amorphous MgAl₂O₄ network, one He atom; r2SCAN on r2SCAN+rVV10 geometries (remark: not checked against measurements; a learned potential made the glass); E(host + gas) − E(host) − E(free gas) at the most stable site (median of 5 cells): 0.23 eV